Calculated properties

Within r2SCAN+rVV10, C20H28Na2O26Zn (C2/m) is found to have a density-of-states mass of conduction electrons of 6.8 m0, an effective density of states in the conduction band at 300 K of 4.4e+20 cm^-3, a spacing of the two lowest CBs of 0.34 eV, an effective hole mass of 4.2 m0, a m*_DOS,h of 8.1 m0 and a hole effective density of states (Nv) at 300 K of 5.8e+20 cm^-3.
Within DFT-r2SCAN, NaSb(SO4)2 (C2/m) is found to have a density-of-states mass of conduction electrons of 3.7 m0, an effective density of states in the conduction band at 300 K of 1.8e+20 cm^-3, a spacing of the two lowest CBs of 0.49 eV, an effective hole mass of 2.4 m0, a m*_DOS,h of 6.0 m0 and a hole effective density of states (Nv) at 300 K of 3.7e+20 cm^-3.
FrRbVSe3 (C2/m) was studied in r2SCAN+rVV10, where its density-of-states mass of conduction electrons equals 3.7 m0, its effective density of states in the conduction band at 300 K equals 1.8e+20 cm^-3, its energy separation to the next conduction band of the same spin equals 0.02 eV, its effective hole mass equals 7.1 m0, its m*_DOS,h equals 8.4 m0 and its hole effective density of states (Nv) at 300 K equals 6.1e+20 cm^-3.
Within r2SCAN+U, Na6FeCl8 (Fm-3m) is found to have a density-of-states mass of conduction electrons of 18 m0, an effective density of states in the conduction band at 300 K of 1.9e+21 cm^-3, an energy separation to the next conduction band of the same spin of 0.20 eV, a m*_DOS,h of 17 m0, a hole effective density of states (Nv) at 300 K of 1.7e+21 cm^-3 and a separation of the two highest valence bands in the VBM spin channel of 0.67 eV.
Within r2SCAN+rVV10, KYMgS3 (P21/m) is found to have a density-of-states mass of conduction electrons of 0.98 m0, an effective density of states in the conduction band at 300 K of 2.5e+19 cm^-3, a spacing of the two lowest CBs of 0.54 eV, an effective hole mass of 2.2 m0, a m*_DOS,h of 3.4 m0 and a hole effective density of states (Nv) at 300 K of 1.6e+20 cm^-3.
Ca3GaAs3 (P63/m) was studied in r2SCAN+rVV10, where its density-of-states mass of conduction electrons equals 7.3 m0, its effective density of states in the conduction band at 300 K equals 4.9e+20 cm^-3, its spacing of the two lowest CBs equals 0.00 eV, its effective hole mass equals 0.97 m0, its m*_DOS,h equals 3.9 m0 and its hole effective density of states (Nv) at 300 K equals 1.9e+20 cm^-3.
Within r2SCAN+rVV10, TlMgTeI (P3m1) is found to have a density-of-states mass of conduction electrons of 1.3 m0, an effective density of states in the conduction band at 300 K of 3.7e+19 cm^-3, a spacing of the two lowest CBs of 0.73 eV, an effective hole mass of 0.59 m0, a m*_DOS,h of 0.79 m0 and a hole effective density of states (Nv) at 300 K of 1.8e+19 cm^-3.
Ba10N5ClF4 (R-3m) was studied in DFT-r2SCAN, where its density-of-states mass of conduction electrons equals 1.4 m0, its effective density of states in the conduction band at 300 K equals 4.3e+19 cm^-3, its spacing of the two lowest CBs equals 0.07 eV, its effective hole mass equals 5.2 m0, its m*_DOS,h equals 7.6 m0 and its hole effective density of states (Nv) at 300 K equals 5.2e+20 cm^-3.
Within r2SCAN+U, SrMnSeO6 (P312) is found to have a density-of-states mass of conduction electrons of 2.3 m0, an effective density of states in the conduction band at 300 K of 8.8e+19 cm^-3, an energy separation to the next conduction band of the same spin of 0.13 eV, an effective hole mass of 17 m0, a m*_DOS,h of 11 m0 and a hole effective density of states (Nv) at 300 K of 9.5e+20 cm^-3.
Within DFT-r2SCAN, Li5HF4 (R-3m) is found to have a density-of-states mass of conduction electrons of 3.1 m0, an effective density of states in the conduction band at 300 K of 1.4e+20 cm^-3, a spacing of the two lowest CBs of 2.69 eV, an effective hole mass of 1.6 m0, a m*_DOS,h of 4.0 m0 and a hole effective density of states (Nv) at 300 K of 2e+20 cm^-3.
Within r2SCAN+rVV10, K2PbNp3S8 (R3m) is found to have a density-of-states mass of conduction electrons of 7.5 m0, an effective density of states in the conduction band at 300 K of 5.1e+20 cm^-3, an energy separation to the next conduction band of the same spin of 0.02 eV, an effective hole mass of 18 m0, a m*_DOS,h of 7.5 m0 and a hole effective density of states (Nv) at 300 K of 5.2e+20 cm^-3.
Within DFT-r2SCAN, CsBaNp2O7 (P4/mmm) is found to have a density-of-states mass of conduction electrons of 4.5 m0, an effective density of states in the conduction band at 300 K of 2.4e+20 cm^-3, an energy separation to the next conduction band of the same spin of 0.00 eV, a spin splitting between the conduction band edges of 0.23 eV, an effective hole mass of 3.2 m0 and a m*_DOS,h of 3.2 m0.
ErTaO4 (P2/c) was studied in DFT-r2SCAN, where its density-of-states mass of conduction electrons equals 3.3 m0, its effective density of states in the conduction band at 300 K equals 1.5e+20 cm^-3, its spacing of the two lowest CBs equals 0.12 eV, its effective hole mass equals 2.3 m0, its m*_DOS,h equals 2.4 m0 and its hole effective density of states (Nv) at 300 K equals 9.1e+19 cm^-3.
Within DFT-r2SCAN, MgAs2O6 (P-31m) is found to have a density-of-states mass of conduction electrons of 0.40 m0, an effective density of states in the conduction band at 300 K of 6.3e+18 cm^-3, a spacing of the two lowest CBs of 1.92 eV, an effective hole mass of 3.8 m0, a m*_DOS,h of 16 m0 and a hole effective density of states (Nv) at 300 K of 1.5e+21 cm^-3.
Within DFT-r2SCAN, RbNa2NpO5 (Immm) is found to have a density-of-states mass of conduction electrons of 36 m0, an effective density of states in the conduction band at 300 K of 5.5e+21 cm^-3, a spacing of the two lowest CBs of 0.68 eV, an effective hole mass of 2.8 m0, a m*_DOS,h of 2.8 m0 and a hole effective density of states (Nv) at 300 K of 1.2e+20 cm^-3.
Within r2SCAN+U, Na3FeO4 (P2/c) is found to have a density-of-states mass of conduction electrons of 9.3 m0, an effective density of states in the conduction band at 300 K of 7.2e+20 cm^-3, an energy separation to the next conduction band of the same spin of 0.00 eV, an effective hole mass of 16 m0, a m*_DOS,h of 15 m0 and a hole effective density of states (Nv) at 300 K of 1.5e+21 cm^-3.
Within r2SCAN+rVV10, ZnGaAlTe3Se (P1) is found to have a density-of-states mass of conduction electrons of 0.42 m0, an effective density of states in the conduction band at 300 K of 6.8e+18 cm^-3, a spacing of the two lowest CBs of 0.59 eV, an effective hole mass of 0.56 m0, a m*_DOS,h of 1.4 m0 and a hole effective density of states (Nv) at 300 K of 4.2e+19 cm^-3.
CsNaBr2 (P4/nmm) was studied in r2SCAN+rVV10, where its density-of-states mass of conduction electrons equals 0.36 m0, its effective density of states in the conduction band at 300 K equals 5.5e+18 cm^-3, its spacing of the two lowest CBs equals 0.86 eV, its effective hole mass equals 1.4 m0, its m*_DOS,h equals 7.2 m0 and its hole effective density of states (Nv) at 300 K equals 4.8e+20 cm^-3.
KScVCl6 (P-31c) was studied in r2SCAN+U+rVV10, where its density-of-states mass of conduction electrons equals 20 m0, its effective density of states in the conduction band at 300 K equals 2.2e+21 cm^-3, its energy separation to the next conduction band of the same spin equals 0.00 eV, its spin splitting between the conduction band edges equals 0.00 eV, its m*_DOS,h equals 22 m0 and its hole effective density of states (Nv) at 300 K equals 2.6e+21 cm^-3.
Within r2SCAN+rVV10, KAg3TiS4 (P-43m) is found to have a density-of-states mass of conduction electrons of 0.70 m0, an effective density of states in the conduction band at 300 K of 1.5e+19 cm^-3, a spacing of the two lowest CBs of 0.24 eV, an effective hole mass of 0.82 m0, a m*_DOS,h of 2.0 m0 and a hole effective density of states (Nv) at 300 K of 7.3e+19 cm^-3.
FrMnF3 (Pm-3m) was studied in r2SCAN+U, where its density-of-states mass of conduction electrons equals 0.39 m0, its effective density of states in the conduction band at 300 K equals 6.2e+18 cm^-3, its energy separation to the next conduction band of the same spin equals 1.04 eV, its effective hole mass equals 17 m0, its m*_DOS,h equals 40 m0 and its hole effective density of states (Nv) at 300 K equals 6.3e+21 cm^-3.
BaNd2PdO5 (P4/mbm) was studied in DFT-r2SCAN, where its density-of-states mass of conduction electrons equals 9.0 m0, its effective density of states in the conduction band at 300 K equals 6.7e+20 cm^-3, its spacing of the two lowest CBs equals 0.00 eV, its effective hole mass equals 3.9 m0, its m*_DOS,h equals 10 m0 and its hole effective density of states (Nv) at 300 K equals 8.3e+20 cm^-3.
Within r2SCAN+U, Mn2GaCr3O8 (R-3m) is found to have a density-of-states mass of conduction electrons of 1.3 m0, an effective density of states in the conduction band at 300 K of 3.8e+19 cm^-3, an energy separation to the next conduction band of the same spin of 0.17 eV, a spin splitting between the conduction band edges of 0.20 eV, an effective hole mass of 1.5 m0 and a m*_DOS,h of 1.8 m0.
cubic Co3O4 was studied in r2SCAN+U, where its density-of-states mass of conduction electrons equals 3.2 m0, its effective density of states in the conduction band at 300 K equals 1.4e+20 cm^-3, its energy separation to the next conduction band of the same spin equals 0.00 eV, its effective hole mass equals 5.0 m0, its m*_DOS,h equals 11 m0 and its hole effective density of states (Nv) at 300 K equals 9e+20 cm^-3.
Within DFT-r2SCAN, Ba3InAl2O8 (C2/m) is found to have a density-of-states mass of conduction electrons of 5.6 m0, an effective density of states in the conduction band at 300 K of 3.3e+20 cm^-3, an energy separation to the next conduction band of the same spin of 3.90 eV, a spin splitting between the conduction band edges of 3.14 eV, an effective hole mass of 2.9 m0 and a m*_DOS,h of 4.8 m0.
Within r2SCAN+rVV10, CsCu2AuS2 (C2/m) is found to have a density-of-states mass of conduction electrons of 0.85 m0, an effective density of states in the conduction band at 300 K of 2e+19 cm^-3, a spacing of the two lowest CBs of 1.39 eV, an effective hole mass of 0.69 m0, a m*_DOS,h of 0.76 m0 and a hole effective density of states (Nv) at 300 K of 1.7e+19 cm^-3.
CsCrMoF6 (C2/c) was studied in r2SCAN+U, where its density-of-states mass of conduction electrons equals 17 m0, its effective density of states in the conduction band at 300 K equals 1.8e+21 cm^-3, its energy separation to the next conduction band of the same spin equals 0.00 eV, its m*_DOS,h equals 32 m0, its hole effective density of states (Nv) at 300 K equals 4.5e+21 cm^-3 and its separation of the two highest valence bands in the VBM spin channel equals 0.00 eV.
AgAuF5 (C2/c) was studied in r2SCAN+rVV10, where its density-of-states mass of conduction electrons equals 6.0 m0, its effective density of states in the conduction band at 300 K equals 3.7e+20 cm^-3, its energy separation to the next conduction band of the same spin equals 0.00 eV, its effective hole mass equals 4.4 m0, its m*_DOS,h equals 5.4 m0 and its hole effective density of states (Nv) at 300 K equals 3.2e+20 cm^-3.
Within DFT-r2SCAN, LaCdSbO (P4/nmm) is found to have a density-of-states mass of conduction electrons of 2.8 m0, an effective density of states in the conduction band at 300 K of 1.2e+20 cm^-3, a spacing of the two lowest CBs of 0.00 eV, an effective hole mass of 0.36 m0, a m*_DOS,h of 1.6 m0 and a hole effective density of states (Nv) at 300 K of 4.9e+19 cm^-3.
Within r2SCAN+rVV10, Na4ThSe4 (C2/m) is found to have a density-of-states mass of conduction electrons of 2.6 m0, an effective density of states in the conduction band at 300 K of 1.1e+20 cm^-3, a spacing of the two lowest CBs of 0.41 eV, an effective hole mass of 1.5 m0, a m*_DOS,h of 3.3 m0 and a hole effective density of states (Nv) at 300 K of 1.5e+20 cm^-3.
Within DFT-r2SCAN, Bi2ZnF8 (C2/m) is found to have a density-of-states mass of conduction electrons of 2.5 m0, an effective density of states in the conduction band at 300 K of 9.7e+19 cm^-3, a spacing of the two lowest CBs of 0.27 eV, an effective hole mass of 1.7 m0, a m*_DOS,h of 3.0 m0 and a hole effective density of states (Nv) at 300 K of 1.3e+20 cm^-3.
BaCuBr5 (C2/c) was studied in r2SCAN+rVV10, where its density-of-states mass of conduction electrons equals 2.3 m0, its effective density of states in the conduction band at 300 K equals 8.5e+19 cm^-3, its spacing of the two lowest CBs equals 0.28 eV, its effective hole mass equals 0.89 m0, its m*_DOS,h equals 1.2 m0 and its hole effective density of states (Nv) at 300 K equals 3.1e+19 cm^-3.